Simulation summary

GFN1-xTB (tight binding) predicts that a substitutional boron atom (BGe) (site 2 of 2) in R8 germanium (space group #148) (1 in 32) has a density of states within about 0.4 eV of the Fermi level of 0.174 states/eV per atom.